{"compound": "Bi2MnMgS4Br2", "space_group": "C2/m", "method": "HISS", "remark": "not the ground state", "calculated electronic band gap [eV]": 2.82}
{"compound": "lead tetroxide (Pb3O4)", "space_group": "P4_2/mbc", "system": "Rh_Pb (6-fold site), substituted fraction x = 1/12", "measured": "Pb3O4 (P42/mbc): band gap 2.1 eV (n-type)", "method": "DD-r²SCANH", "remark": "doubtful: the result may have an error that comes from the set-up or the analysis", "calculated largest spacing between adjacent energy levels near the Fermi level [eV]": 1.290, "calculated energy gap between occupied and unoccupied states [eV]": 1.290}
{"compound": "FeNi6Ge", "space_group": "P4/mmm", "system": "Pt substituting for Fe, 1 in 4", "method": "PBEsol", "density of electronic states g(E) within roughly 0.4 eV on either side of the Fermi level [states/eV per atom]": 0.958, "spin polarisation in the vicinity of the Fermi level [%]": -30.57, "M_tot per cell [Bohr magnetons]": 17.38, "maximum local spin moment [Bohr magnetons]": 2.914}
{"compound": "NiMo2", "space_group": "I4/mcm", "system": "(101) face, 7.4 Å thick layer", "method": "LDA", "WF [eV]": 4.85}
{"compound": "triplatinum tetroxide (Pt3O4)", "space_group": "Pm-3n", "method": "SOGGA", "density of electronic states g(E) within roughly 0.4 eV on either side of the Fermi level [states/eV per atom]": 0.697}
{"compound": "GaAlNb6C2", "space_group": "Amm2", "method": "PBEsol", "cell volume per atom [Å³ per atom]": 14.6}
{"compound": "ZnRuHf2", "space_group": "P4/mmm", "system": "(110) face, 9.1 Å thick layer", "method": "r2SCAN", "E_surf [J m-2]": 1.94}
{"compound": "Pt3RuLa2As4", "space_group": "P-4m2", "system": "neutral V_La, cell size N_atoms = 30", "method": "r²SCAN+SOC", "density of electronic states g(E) within roughly 0.4 eV on either side of the Fermi level [states/eV per atom]": 0.546}
{"compound": "Mg2Pb3S4Se", "space_group": "R-3m", "system": "(11-20) surface, 6.0 Å film", "method": "PBEsol", "CBM depth below vacuum [eV]": 4.41}
{"compound": "HgCd7S4Se4", "space_group": "P1", "system": "neutral V_Cd (site 2 of 7), relative to the pure elements, supercell of 32 atoms", "method": "PET-MAD-S 1.6 (machine-learned potential)", "E_form [eV]": 3.86}
{"compound": "MgHN", "space_group": "Ama2", "system": "(110) face, 8.8 Å thick layer", "method": "HSE06", "E_surf [J m-2]": 1.01}
{"compound": "Be2RaP2", "space_group": "I4/mmm", "method": "PBEsol", "lowest zone-center optical phonon frequency (negative if imaginary) [cm⁻¹]": 103.1}
{"compound": "Hg2STe", "space_group": "I-42d", "system": "neutral V_Te, relative to the pure elements, supercell of 32 atoms", "method": "r2SCAN", "E_form [eV]": 1.23}
{"compound": "GaAgSc", "space_group": "P-62m", "method": "r2SCAN", "unit-cell edge length a [Å]": 7.455, "lattice parameter c [Å]": 3.424, "volumetric mass density [g/cm³]": 6.727, "mean nearest-neighbor separation [Å]": 2.760, "minimum atomic pair distance r_min [Å]": 2.700}
{"compound": "BaAu3Tl3", "space_group": "Pmmn", "method": "r²SCAN+D3(BJ)-ATM", "density of electronic states g(E) within roughly 0.4 eV on either side of the Fermi level [states/eV per atom]": 0.391}
{"compound": "CoPtGe", "space_group": "P3m1", "system": "(11-20) face, 4.0 Å thick layer", "method": "BEEF-vdW", "density of electronic states g(E) within roughly 0.2 eV on either side of the Fermi level [states/eV per atom]": 0.785, "spin polarisation in the vicinity of the Fermi level [%]": -36.36, "maximum local spin moment [Bohr magnetons]": 1.784}